First-principles data

Compound & Case & Functional & Remark & Quadrupole coupling C_Q of ²H [MHz] & Field-gradient asymmetry η \\
\hline
amorphous InGaZnO4 (cooled at 3 K/ps) & H atom (of a hydroxyl; nearest O at 0.984 and 1.84 Å; its O has Zn at 1.97 Å (which has 4 O), Zn at 2.05 Å (4 O), In at 2.22 Å (5 O)) at an O vacancy holding two H (charge +2; as one H on metal and a hydroxyl; the missing O was bonded to 3 Ga; nearest metals Ga at 1.6 Å, Ga at 2.1 Å, Ga at 2.7 Å, Ga at 2.9 Å and In at 3.4 Å) & DFT-r2SCAN & such values missed their lab check, which had only other elements; a learned potential made the glass; includes a lasting rearrangement of the glass & 0.239 & 0.01 \\